Computed values

| crystal | symmetry | method | result |
|---|---|---|---|
| rhombohedral intermetallic Cs₅CuBi₂ | R3̄m | PBEsol | hole mass (harmonic mean over directions) 0.745 m_e; shear modulus (Hill average) 4.33 GPa; Young's modulus (Hill average) 11.70 GPa; elastic constant C11 23.96 GPa; elastic constant C12 10.53 GPa; elastic constant C13 4.13 GPa |
| monoclinic VCdI₄ (vanadium cadmium iodide) | C2/m | rVV10 | hole mass (harmonic mean over directions) 1.785 m_e; shear modulus (Hill average) 10.58 GPa; Young's modulus (Hill average) 27.38 GPa; largest spin moment on one atom 2.707 μB; Poisson's ratio (Hill average) 0.294 |